DFT results

Mg2SiO4 (space group Fd-3m) by r2SCAN meta-GGA => net spin moment 0.00 Bohr magnetons per atom